Simulation summary

crystal; system; functional; remark; result
the gas-phase dissociative ionization e⁻ + LaMe2(OH) → LaMe2 + OH⁺ + 2 e⁻; -; ωB97M-V//ωB97X-D3(BJ); not checked against measurements; thermochemical threshold energy at 0 K 18.38 eV
a free-standing (100) film of 6 cation layers cut from rutile (P42/mnm) TiO2; in-plane lattice relaxed, with areas as cut, bare; r2SCAN+rVV10; "not checked against measurements; these methods wrongly put other TiO2 phases below rutile"; energy relative to the bulk rutile (P42/mnm) phase 321.1 meV per cation
(010)-oriented monoclinic HfO2 between two (001)-oriented TiN electrodes with O added at an areal density of 3.7 nm⁻²; "N vacancy (4.2 Å into the electrode from the electrode's outer plane; nearest its centre are Ti at 2.1 Å, Ti at 2.2 Å and Ti at 2.2 Å) in a stack"; PBEsol on r2SCAN geometries; "atoms' shifts narrowly missed their lab check; one small model of the interface"; "initial-state Ti 2p binding-energy shift caused by the defect (one atom 2.1 Å from the defect's centre) -0.27 eV; initial-state Ti 2p binding-energy shift caused by the defect (mean over 4 atoms 2.2 Å from the defect's centre, the lower in value of 2 sorts there) -0.33 eV; initial-state Ti 2p binding-energy shift caused by the defect (one atom 2.2 Å from the defect's centre, the higher in value of 2 sorts there) -0.28 eV; initial-state N 1s binding-energy shift caused by the defect (mean over 2 atoms 2.9 Å from the defect's centre) 0.06 eV; initial-state N 1s binding-energy shift caused by the defect (mean over 7 atoms 3.0 Å from the defect's centre, the lower in value of 2 sorts there) 0.05 eV; initial-state N 1s binding-energy shift caused by the defect (one atom 3.0 Å from the defect's centre, the higher in value of 2 sorts there) 0.11 eV"
reaction between adsorbed CpTiCl3 and adsorbed Al(CH3)2 to form adsorbed CpTiCl2 and Al(CH3)2Cl on γ-TiAl(110) with Al termination; -; r2SCAN+rVV10//rev-vdW-DF2; "this method puts whole depositions too far uphill; the energy of spin polarization is rev-vdW-DF2's; the slab's lower magnetic state isn't used"; reaction energy (each species adsorbed separately) -1.40 eV
conversion of HCl + Ti(OH)3(NHTi(OH)3) to Ti(OH)3(NH2) + TiCl(OH)3 in water; un-ionized molecules at 1 M in pure water, without explicit solvation; DLPNO-CCSD(T)/CBS//B3LYP-D4 plus ωB97M-V/SMD solvation; checked against only a few measurements; Gibbs energy of reaction at 25 °C -109.5 kJ/mol
low-density amorphous InGaZnO4 (5.24 g/cm³); "O atom (bonded to 2 In and 2 Zn; 3.78 Å from the defect) at interstitial H (charge +1; as a hydroxyl; nearest metals Ga at 2.4 Å, Zn at 2.4 Å, In at 3.1 Å, Ga at 3.3 Å and Ga at 3.3 Å)"; LAK on r2SCAN geometries; "such values missed their lab check; a learned potential made the glass"; quadrupole coupling C_Q of ¹⁷O 2.33 MHz
Si dangling bond back-bonded to three Si atoms near the HfSiO4/Si(001) interface; 0.6 Å into the Si from interface 1, the upper (001) face of Si against HfSiO4, total charge 0, reaction: Si• + H2 → Si-H + H; RPBE; "one path at one site in one model; the released atom ends up bonded, not free; the products have a lower arrangement; the same calculation in HSE06 missed its lab check"; energy of the final state relative to the neutral dangling bond alone and H2 in the gas 1.46 eV
Y-doped m-Hf0.5Zr0.5O2 (P21/c), 6.25 cat% Y, with 1.56% compensating O vacancies; coherent with the (001) plane of the polar phase at -1% biaxial strain, in its own most stable orientation, one SQS supercell (Hf15Zr15Y2O63); PBEsol; not checked against measurements; "mean static permittivity (at fixed strain) 18.4; static permittivity normal to the film (at fixed strain, with its long axis along the film's normal and its twofold axis in the film's plane) 16.0; mean optical permittivity 5.06; lowest principal static permittivity (at fixed strain) 15.7; middle principal static permittivity (at fixed strain) 19.5; highest principal static permittivity (at fixed strain) 20.2"
bcc W(110) / 1 atomic plane of bcc Mo(110) / bcc W(110) junction; bottom-to-top order, ≤0.4% strain, close-packed directions aligned; r²SCAN; an idealized interface; "net Bader charge per area of the lower W -0.8 e/nm²; net Bader charge per area of the Mo 1.6 e/nm²; net Bader charge per area of the upper W -0.8 e/nm²"
α-quartz silicon dioxide; Li interstitial (Li_i), total magnetic moment 1 μB for q = 0 and 0 μB for q = -1; r²SCAN; "one charge is never the lowest (negative U); one vibration describes it poorly; such barriers missed their lab check, and real ones can be far lower"; classical capture barrier from the configuration-coordinate curves (electron capture at charge 0) 1.97 eV
a-Al2O3 with 7.2 F/nm²; ligand transfer F* + SnCl4 → Cl* + SnFCl3, which hands Cl to a top Al atom (originally bonded to 2 O and 2 F), A = 1.11 nm² per surface cell; transition-state theory on rev-vdW-DF2//r2SCAN+rVV10; "r2SCAN+rVV10 missed its lab check on barriers; a higher saddle may lie on the way; a lower path may exist; one patch of a glass that a learned potential made; the products lie above the transition state; the surface is metastable, as it has a lower form"; "log10 of the rate of crossing the barrier in s⁻¹ (from the gas at 1 Torr, per free site, 150 °C) -3.1; log10 of the rate of crossing the barrier in s⁻¹ (from the gas at 1 Torr, per free site, 250 °C) -2.6; log10 of the rate of crossing the barrier in s⁻¹ (from the gas at 1 Torr, per free site, 350 °C) -2.2; log10 of the rate constant of crossing the barrier in s⁻¹ (from the adsorbed state, 150 °C) 4.0; log10 of the rate constant of crossing the barrier in s⁻¹ (from the adsorbed state, 250 °C) 5.4; log10 of the rate constant of crossing the barrier in s⁻¹ (from the adsorbed state, 350 °C) 6.5"
amorphous 3:1:1 indium-gallium-zinc oxide; "O atom (bonded to 1 In and 3 Zn; 3.80 Å from the defect) at an O vacancy holding one H (charge +1; as H on metal; the missing O was bonded to 2 In and 1 Zn; nearest metals In at 1.8 Å, Zn at 1.9 Å, In at 2.1 Å, In at 3.3 Å and Zn at 3.4 Å)"; HSE06 on r2SCAN geometries; "such values missed their lab check; a learned potential made the glass; includes a lasting rearrangement of the glass; the sign means little, as η is near 1"; quadrupole coupling C_Q of ¹⁷O 2.72 MHz